Simulation summary

An ordered substitutional alloy with Cd occupying 1/16 of the W sites in wolfram [Im-3m, #229] (uncharged W15Cd ordered cell, symmetry Pm-3m) was studied in r²SCAN, where its lattice constant a_avg expressed for the parent unit cell equals 3.179 angstrom.